Calculated properties

At the ωB97M-V//r2SCAN+rVV10 with a CCSD(T) cluster correction level, the reaction O-SiHMe2* + H2O → O-SiMe2(OH)* + H2 (co-reactant's ligand exchange; following O-H* + SiH2Me2 → O-SiHMe2* + H2; the grafted Si is bonded to one O of the surface) on OH-terminated amorphous SiO₂ (4.1 OH/nm²) (in-plane supercell area 1.45 nm²) (remark: not checked against measurements; one patch of a glass that a learned potential made) shows an adsorption energy before reaction (negative if bound) of -0.48 eV, a reaction energy (from the separated reactants to the separated products) of -1.27 eV, a reaction energy (from the separated reactants to the adsorbed products, before desorption) of -1.31 eV and a desorption energy of the gaseous product of 0.05 eV. According to HSE06-D3(BJ)//r2SCAN+rVV10, the etch step (*Si)SiF3 + HF(g) → *SiH + SiF4(g) (HF breaking the last Si-Si back bond; once the site has reacted with 2 F2; Ge in place of one of the site's Si neighbours) on Si(100)-(2×1):F with one F on each dimer atom (1.18 nm² slab cell) (remark: not checked against measurements) has an adsorption energy before reaction (negative if bound) of -0.19 eV, a reaction energy (from the separated reactants to the separated products) of -1.27 eV, a reaction energy (from the separated reactants to the adsorbed products, before desorption) of -1.65 eV and a desorption energy of the gaseous product of 0.37 eV.